Computed values

LiIn2PS2 (I-4m2) by r2SCAN+rVV10 → V/N 23.4 Å^3/atom